crystal, symmetry, case, method, remark, result
wurtzite GaN, P63mc, "Li on Ga's site next to Mn on Ga's site, charge 0, spin 1, about Cs symmetry", r²SCAN on HSE06 geometries, -, net spin magnetization summed over all Ga sites 0.11 electrons; net spin magnetization summed over all Li sites 0.00 electrons; net spin magnetization summed over all Mn sites 1.95 electrons; net spin magnetization summed over all N sites -0.06 electrons
purple plague, #225, "free-standing wire, 1.07 nm across and running along [110],, 21 atoms per unit cell, composition Al14Au7", r2SCAN, -, "fraction of bulk bonds broken in the ideal cut (bond cutoff 3.12 Å) 26 %; undercoordinated atom fraction (as cut, before relaxation) 76 %"
wurtzite CdSe (P63mc) with Al on 6.25% of the Cd sites (1.1×10²¹ cm⁻³), -, "periodic array of neutral dopants, at the undoped r2SCAN+rVV10 lattice, no spin-orbit coupling", HSE06 on r²SCAN geometries, not checked against measurements, electron–dopant scattering potential (rms matrix element × cell volume) for states 0.45 Å⁻¹ apart and 0.98 eV from the band edge 90 eV Å³
a bilayer of GaSe-type Ga2SSe (S-Ga-Ga-Se from the bottom) in AbbA BaaB stacking, -, "sites lettered from the bottom, anions in capitals", LDA, not checked against measurements, valence band edge Ev relative to the vacuum above the top surface -5.639 eV; CBM energy referenced to the top-surface vacuum level -3.939 eV
amorphous Al2O3 slab bearing 7.2 OH per square nanometer of surface, -, "band of the Al-O stretch of OH bonded to Al (mixed with the motion of the slab's own bonds; bend of OH bonded to Al; the lower in wavenumber of 2 such; one mode per cell) at the reacting site before the step O-H* + HfCl4 → O-HfCl3* + HCl, 1.1 nm² supercell", rev-vdW-DF2, "such values missed their lab check in r2SCAN+rVV10; one small patch, and a learned potential made the glass; other bonds also changed, which the equation doesn't show; less sure, as it couples to atoms that were held", harmonic frequency 768 1/cm
Y/V co-doped tetragonal HfO2 (P42/nmc) with 3.12% Y and 3.12% V on the cation sites, -, "σ = 0, single SQS configuration, Hf30YVO64", r²SCAN+rVV10, "the tetragonal cell is distorted, and is tetragonal only on average; the cell is held, and may deform if free", ω_eff of the polar phonons 227 1/cm
amorphous In-Zn-O (In:Zn = 1:5) containing one interstitial N2 molecule, -, "at a void-edge site hosting molecular N2 at q = 0, neither N coordinated to a metal, EF = EC, N2 gas reference", DD-PBE0, a learned potential made the glass; not checked against measurements; without dispersion; one site in one model; includes a lasting rearrangement of the glass, E_f (q = 0) 1.89 eV
"chlorinated monoclinic HfO2(-111), with 2.3 terminal Cl and 6.9 bridging Cl per nm²", -, "F atom (bonded to 2 Hf of the surface) of reacted HF (split into F (on Hf) and H (on Cl)), coverage 0.76 per nm²", HSE06 ΔSCF on r²SCAN+rVV10 geometries, not checked against measurements; other products may be lower, "EB(F 1s) − EB(F 1s, F bonded to H in HF gas) -3.14 eV"